Simulation summary

We ran r2SCAN on the (100) surface of α-PbO2-type GeO2 in Pbcn (6.5 Å film) and found that its electron affinity χ is 6.23 eV.
When the (001) surface of KNaTe in Pnma (4.7 Å film) is calculated with HSE06@PBE, the electron affinity χ is 1.19 eV.
We ran LAK on a two-dimensional (2D) nanosheet of NaAgBi2Cl8 and found that its electron affinity χ is 4.41 eV.
We ran r2SCAN on a two-dimensional (2D) nanosheet of orthorhombic FeOCl in Pmmn (number of layers: 3) (remark: not the ground state) and found that its electron affinity χ is 6.43 eV.